Simulation summary

Task: estimate the PBEsol+DMFT result for FeN4 in P-1.
Answer: long-time d-shell moment in the paramagnet (maximum over sites) 0.253 Bohr magnetons, largest unscreened (instantaneous) d-shell local moment 1.331 Bohr magnetons and quasiparticle mass enhancement factor m*/mb 1.424

Q: What does GGA-PBEsol give for PtGe2 in Pnnm (+3.6% uniaxial strain along [001], other dimensions held) (remark: without LO-TO splitting)?
A: The highest optical phonon frequency at Γ is 238 cm-1.

Task: estimate the CHGNet 0.3.0 (machine-learned potential) result for ZnHfO3 in R3c (uniaxial strain ε = +0.75% along [1-100]).
Answer: strain energy 0.370 meV/atom and applied uniaxial stress (σ > 0 for tension) 1.340 GPa

Task: estimate the M05-2X result for wurtz-stannite Cu2CdSiS4 (uniaxial strain ε = -1.5% along [010]).
Answer: computed minimum vertical band gap 5.031 eV
Experimentally, unstrained Cu2CdSiS4 (orthorhombic, Pmn21) has a band gap of 2.45 eV.